Task: estimate the r²SCAN result for Bi2ZnS4 (C2/m, #12).
Answer: bulk/shear modulus ratio 2.67, longitudinal speed of sound 2.78 km s⁻¹, transverse wave speed cT 1.39 km s⁻¹, mean sound speed 1.56 km s⁻¹, θ_Debye 161 K and theoretical minimum κL 0.37 W/(m K)

Task: estimate the r²SCAN result for HfFeSi (P-62m, #189).
Answer: V/N 14.8 Å3/atom

Task: estimate the r2SCAN+rVV10 result for CsBeVTe3 (P21/m, #11).
Answer: net spin moment 0.33 Bohr magnetons per atom

Task: estimate the r²SCAN result for Cr7C3 (Pnma).
Answer: average Bader volume per Cr atom 9.4 Å^3 and average Bader volume per C atom 9.4 Å^3

Task: estimate the r²SCAN result for Ca4RhAg2 (R-3m, #166).
Answer: minimum Ca–Ag interatomic distance 3.00 Å and minimum Ca–Rh interatomic distance 3.02 Å

Q: What does r2SCAN shifted to the HSE06 gap with spin–orbit coupling give for YBi3Se6 (P21/m, #11)?
A: The index of refraction along b at a wavelength of 589 nm is 3.97, the principal refractive index at 589 nm (axis inclined 53° to c) is 4.25 and the refractive index at 589 nm in a direction 36° from the a axis is 4.78.

Q: What does r2SCAN+rVV10 give for CsPH2Cl8 (P-1, #2)?
A: The n-type DOS effective mass is 2.5 m₀, the conduction band effective density of states Nc at 300 K is 9.8e+19 cm⁻³, the energy separation to the next conduction band is 3.33 eV, the effective mass of holes is 9.3 m₀, the density of states effective mass of holes is 9.0 m₀ and the Nv at 300 K is 6.7e+20 cm⁻³.

Q: What does r2SCAN+rVV10 give for In12SnBi7 (R-3, #148)?
A: The V/N is 28.6 Å3/atom.